First-principles data

In3BP4 in Amm2 / DFT-HSE06 / cell volume per atom: 21.8 Å3/atom
Ga2AlAs3 in Cmc2_1 / HISS / theoretical band-gap energy: 2.11 eV